First-principles data

SrAg9Zn3 [#2], neutral native Sr interstitial (Sr(i)), periodic cell with 26 atoms by PBEsol → density of states within about 0.4 eV of the Fermi level 0.329 states/eV per atom
MgCu2O3 [Pmmn], F substituting for O (4-fold site), 1 in 24 by SevenNet-0 (machine-learned potential) → substitution energy -0.98 eV